When Ni on the Si site at the (110) twin boundary in MnP-type NiSi (most stable site, one antisite atom per 0.68 nm²) is calculated with r2SCAN meta-GGA, the nearest-neighbor Ni-Si distance from the antisite atom is 2.27 Å, the minimum Ni-Ni interatomic distance measured from the antisite atom is 2.44 Å, the Bader charge on the Ni antisite atom is -0.21 e and the Voronoi volume at the Ni antisite site is 11.8 Å^3.